crystal, symmetry, case, theory, vacuum work function [eV], experiment
YScCu2As4, P4mm, "(001) surface, ending in half a plane of As over Sc", r2SCAN, 5.06, -
Fe3PtN, Pm-3m, "(110) surface, ending in FePtN over 2 Fe", r2SCAN, 4.51, -
AlB2-type B₂Cr(0001) surface, -, half a layer of Cr termination above 2 B, r2SCAN, 3.75, "B2Cr (P6/mmm): work function 3.36 eV (thermionic constant term, thermionic emission)"
Ga₄Mn(110) surface, "Im3̄m, no. 229", MnGa₂ termination above 2 Ga, r2SCAN, 4.48, -
Bi₂Li₈O₁₀Pd(205̄) surface, "C2/m, no. 12", Bi2Li8O10Pd termination above Bi2Li8O10Pd, r2SCAN, 5.12, -
Au₂CuMg₂Sc₂Zn(001) surface, "P4̄m2, no. 115", half a layer of AuZn termination above ScMg, r2SCAN, 4.06, -
Gd2Au5Al10Si2, I4/mmm, "(001) surface, ending in Au over 2 Al and Au", r2SCAN, 4.19, -
C₂Ce₂W(101) surface, "P4₂/mnm, no. 136", half a layer of Ce termination above C, r2SCAN, 2.33, -